bare TiN(100), reaction RuCpEt(CO)2 → Ru(C5H5)Et(CO)* + CO* (RuCpEt(CO)2 = dicarbonyl(cyclopentadienyl)(ethyl)ruthenium) at a full inhibitor layer of butanethiol (bound by BuSH → C4H9S* + ½ H2; 5.6 per nm²), less one molecule per cell,, 1.78 nm² cell by r²SCAN+rVV10 (remark: not checked against measurements; a higher saddle may lie on the way; a spectator ligand has slipped on or left its metal; an unconfirmed saddle; the inhibitors move aside, over an unknown barrier; the reference layer relaxed to a lower form) → transition-state energy (relative to the separated reactants) 2.45 eV, shift of the transition-state energy by the inhibitor (inhibited less uninhibited surface, each at its best site) 3.07 eV
a-WO₃ with 4.1 OH/nm² (W native oxide model), reaction O-H* + MoCl5 → O-MoCl4* + HCl at a full inhibitor layer of acetic acid (bound by AcOH + OH* → C2H3O2* + H2O; 3.4 per nm²), less one molecule per cell,, 1.46 nm² cell by HSE06-D3(BJ)//r²SCAN+rVV10 (remark: not checked against measurements; an unconfirmed saddle; its electronic state is in doubt; may be too low, as electrons probably enter the slab's coarsely sampled conduction band; one patch of a glass that a learned potential made) → transition-state energy (relative to the separated reactants) 0.38 eV, activation barrier (from the adsorbed state) 1.59 eV, shift of the transition-state energy by the inhibitor (inhibited less uninhibited surface, each at its best site) 0.63 eV
clean Cu(111), reaction HfCl4 → HfCl3* + Cl* at a full inhibitor layer of isopropanol (bound by iPrOH → C3H7O* + ½ H2; 3.4 per nm²), 1.48 nm² cell by optB88-vdW//r²SCAN+rVV10 (remark: not checked against measurements; includes a rearrangement of the surface; the inhibitors move aside, over an unknown barrier; the top may be a constrained point on the way into the layer) → transition-state energy (relative to the separated reactants) -0.17 eV, shift of the transition-state energy by the inhibitor (inhibited less uninhibited surface, each at its best site) 0.54 eV
amorphous HfO2 with 6.7 OH per nm², reaction O-[C4H12NSi]* + Hf(NO3)4 → O-Hf(NO3)3* + [C4H12NSi]NO3 at a full inhibitor layer of bis(dimethylamino)dimethylsilane (bound by SiMe2(NMe2)2 + H* → SiC4H12N* + C2H7N; 1.7 per nm²), 1.19 nm² cell by r²SCAN+rVV10 (remark: not checked against measurements; an unconfirmed saddle; one patch of a glass that a learned potential made) → transition-state energy (relative to the separated reactants) 1.27 eV, activation barrier (from the adsorbed state) 1.91 eV
clean W(110), reaction C9H13O3Si* + H2O → SiPh(OMe)3 + OH* at a full inhibitor layer of trimethoxy(phenyl)silane (bound by SiPh(OMe)3 → SiC9H13O3* + ½ H2; 1.3 per nm²), 1.48 nm² cell by rev-vdW-DF2//r²SCAN+rVV10 (remark: r2SCAN+rVV10 missed its lab check on layers' densities and losses; a higher saddle may lie on the way; crowded by its periodic images; some of the layer's molecules broke further as it was packed) → transition-state energy (relative to the separated reactants) 0.05 eV
amorphous SiO₂ with 4.1 OH per 100 Å² of surface, reaction O-[C5H10F3Si]* + HfCl4 → O-HfCl3* + [C5H10F3Si]Cl at a full inhibitor layer of (dimethylamino)dimethyl(3,3,3-trifluoropropyl)silane (bound by SiMe2(C2H4CF3)(NMe2) + H* → SiC5H10F3* + C2H7N; 2.1 per nm²), less one molecule per cell,, 1.45 nm² cell by ωB97M-V//r²SCAN+rVV10 (remark: not checked against measurements; one patch of a glass that a learned potential made; the slab has a lower form) → transition-state energy (relative to the separated reactants) 0.18 eV, activation barrier (from the adsorbed state) 1.20 eV, reaction energy (from the separated reactants to the adsorbed products) -0.98 eV, reaction energy (from the separated reactants to the separated products) -0.11 eV
bare Ru(0001), reaction Ru(tmm)(CO)3 → C7H5O3Ru* + H* (by C-H scission; Ru(tmm)(CO)3 = tricarbonyl(trimethylenemethane)ruthenium) at a full inhibitor layer of imidazole (bound by imidazole → C3H3N2* + ½ H2; 4.4 per nm²), less one molecule per cell,, 1.57 nm² cell by r²SCAN+rVV10 (remark: not checked against measurements; the top may be a constrained point on the way into the layer) → transition-state energy (relative to the separated reactants) -0.14 eV, activation barrier (from the adsorbed state) 0.68 eV, shift of the transition-state energy by the inhibitor (inhibited less uninhibited surface, each at its best site) 3.49 eV
hydroxylated monoclinic ZrO2(-111), with 4.5 bridging OH per nm², carrying the product of O-H* + Ru(dmpd)2 → O-Ru(dmpd)* + Hdmpd, reaction Ru(dmpd)* + H2 → RuH(dmpd)* + H* (with that H on an atom that held the fragment), 1.33 nm² cell by rev-vdW-DF2//r²SCAN+rVV10 (remark: not checked against measurements; the precursor's own reaction is doubtful) → transition-state energy (relative to the separated reactants) 0.49 eV, reaction energy (from the separated reactants to the adsorbed products) -0.26 eV
(0001) facet of wurtzite-type ZnO bearing 5.6 bridging hydroxyl (OH) groups per square nanometer, reaction Hf(NMe2)4 → Hf(NMe2)3* + NMe2* (Hf(NMe2)4 = tetrakis(dimethylamido)hafnium) at a full inhibitor layer of (dimethylamino)trimethylsilane (bound by SiMe3(NMe2) + H* → SiC3H9* + C2H7N; 2.8 per nm²), less one molecule per cell,, 1.44 nm² cell by optB88-vdW//r²SCAN+rVV10 (remark: not checked against measurements; a lower path may exist; a surface atom is drawn up, over an unknown barrier; from a constrained structure, not a true saddle; the polar slab has an unscreened field; the top may be a constrained point on the way into the layer) → transition-state energy (relative to the separated reactants) -0.39 eV, shift of the transition-state energy by the inhibitor (inhibited less uninhibited surface, each at its best site) 2.50 eV
clean Mo(110), reaction [O]* + Mo(CO)6 → [O]Mo(CO)5* + CO at a full inhibitor layer of acetic acid (bound by AcOH → C2H3O* + O* + ½ H2; 3.9 per nm²), 1.54 nm² cell by optB88-vdW//r²SCAN+rVV10 (remark: not checked against measurements; the top may be a constrained point on the way into the layer) → transition-state energy (relative to the separated reactants) 0.50 eV
amorphous Al₂O₃ with 7.2 OH per 100 Å² of surface, reaction O-H* + Si(nPr)Cl3 → O-Si(nPr)Cl2* + HCl (Si(nPr)Cl3 = trichloro(propyl)silane), 1.11 nm² cell by optB88-vdW//r²SCAN+rVV10 (remark: r2SCAN+rVV10 missed its lab check on barriers; a lower path may exist; an adduct forms first, over the path's highest saddle; one patch of a glass that a learned potential made; other bonds change too; the slab has a lower form) → transition-state energy (relative to the separated reactants, after an earlier step) -0.78 eV